DFT results

With r²SCAN, we obtain for a Zn atom (neighbours O at 2.00, 2.03, 2.07 and 2.19 Å; H at 1.78 Å; nearest metal Ga at 2.87 Å; 1.78 Å from the defect) at an O vacancy holding one H (charge 0; as H on metal; the missing O was bonded to 1 Ga and 2 Zn; nearest metals Zn at 1.6 Å, Zn at 1.8 Å, Ga at 2.2 Å, Zn at 3.3 Å and Ga at 3.3 Å) in InGaZnO₄ (amorphous, low density, 5.53 g/cm³) (remark: not checked against measurements; a learned potential made the glass; the isotropic part lacks core polarization; this form is never the stable one in HSE06) a Fermi contact term a_iso for ⁶⁷Zn of 43.8 MHz, a ⁶⁷Zn hyperfine tensor eigenvalue closest to zero of 41.3 MHz, an intermediate-magnitude principal value of the ⁶⁷Zn hyperfine tensor of 42.0 MHz and a largest-magnitude principal value of the ⁶⁷Zn hyperfine tensor of 48.1 MHz.

Calculations on a Zn atom (neighbours O at 1.92, 1.97, 1.99 and 2.04 Å; nearest metal Ga at 2.87 Å; 5.03 Å from the defect) at an O vacancy holding one H (charge 0; as H on metal; the missing O was bonded to 1 Ga and 2 Zn; nearest metals Ga at 1.8 Å, Zn at 1.9 Å, Zn at 1.9 Å, Zn at 3.2 Å and Zn at 3.3 Å) in amorphous oxide of Ga and Zn in the atomic ratio 1:5 with r²SCAN (remark: not checked against measurements; a learned potential made the glass; it may ionize in a larger cell; the isotropic part lacks core polarization; this form is never the stable one in HSE06) yield a Fermi contact term a_iso for ⁶⁷Zn of 17.5 MHz, a ⁶⁷Zn hyperfine tensor eigenvalue closest to zero of 16.8 MHz, an intermediate-magnitude principal value of the ⁶⁷Zn hyperfine tensor of 17.0 MHz and a largest-magnitude principal value of the ⁶⁷Zn hyperfine tensor of 18.8 MHz.

With LAK on r2SCAN geometries, we obtain for a Zn atom (neighbours O at 1.86, 1.87 and 1.97 Å; nearest metal Ga at 2.89 Å; 2.34 Å from the defect) at an O vacancy (charge +1; the missing O was bonded to 2 Ga and 1 Zn; nearest metals Ga at 1.9 Å, Zn at 2.3 Å, Ga at 2.4 Å, Zn at 3.1 Å and Ga at 3.5 Å) in amorphous InGaZnO_x (In/Ga/Zn molar ratio 1/1/2) (remark: not checked against measurements; a learned potential made the glass; the isotropic part lacks core polarization; this form is never the stable one in HSE06) a Fermi contact term a_iso for ⁶⁷Zn of 30.7 MHz, a ⁶⁷Zn hyperfine tensor eigenvalue closest to zero of 20.2 MHz, an intermediate-magnitude principal value of the ⁶⁷Zn hyperfine tensor of 27.8 MHz and a largest-magnitude principal value of the ⁶⁷Zn hyperfine tensor of 44.2 MHz.